Task: estimate the r2SCAN+rVV10 result for the perovskite modification of NaTaO3 ((110)-oriented film under 0% biaxial strain, space group P-1, pseudocubic setting with a ≤ b) (remark: not checked against measurements).
Answer: a-axis length 3.865 Å, unit-cell edge length b 3.872 Å, c-axis length 3.867 Å, Vf.u. 57.87 Å³, average cation–anion–cation bond angle between linked octahedra 155.5 degrees and largest cell-angle deviation Δθ_max from 90° 0.4 degrees

Q: What does r2SCAN+rVV10 give for polar o-Hf0.25Zr0.75O2 with 6.25% of the cations replaced by Ga and 1.56% of the O sites left vacant as compensation (σ = 0, single SQS configuration, Zr23Hf7Ga2O63)?
A: The ECN of O is 3.3 and the mean bond length at O sites is 2.124 Å.